Calculated properties

crystal	space group	system	method	remark	lattice thermal conductivity κ$_L$ at 300 K for a boundary mean free path of 20 nm [W/m-K]	lattice thermal conductivity κ$_L$ at 300 K for a boundary mean free path of 100 nm [W/m-K]	lattice thermal conductivity κ$_L$ at 300 K for a boundary mean free path of 1000 nm [W/m-K]
4H-SiC	P63mc	Mo on C's site, 4H polytype, hexagonal (h) C site, charge +2, Mo relaxed off the site, like an interstitial beside a vacancy, no free-carrier scattering, 1e20 defects/cm³, averaged over directions	HSE06 (partly with r2SCAN force constants) + T-matrix and Boltzmann transport	the same calculation in r2SCAN missed its lab check on dopants that give free carriers; the defect's scattering is probably a little low; from a small supercell, whose images affect the defect strongly	20.7	36.9	56.5